First-principles data

Task: estimate the r2SCAN result for Ba2LaBiO6 [R-3].
Answer: ab-plane effective electron mass 0.56 m0 and me*[001] 0.58 m0